| compound | space group | functional | result |
|---|---|---|---|
| FeSbO4 | I41md | r2SCAN | highest magnetic moment on any atom 3.88 μ_B; saturation magnetisation μ_0M_s 0.00 T; energy gain of the FM state over the most stable alternative spin configuration -149 meV per magnetic atom |
| platinum technetium chloride PtTcCl6 | #2 | r2SCAN+rVV10 | net spin moment 0.00 μB/atom |
| Ti3Fe3C | P4/mmm | r2SCAN | highest magnetic moment on any atom 2.00 μ_B; saturation magnetisation μ_0M_s 0.41 T; magnitude of the spin polarization at the Fermi level 26 % |
| Cs2RbCl3 | P4/mmm | r2SCAN+rVV10 | net spin moment 0.00 μB/atom |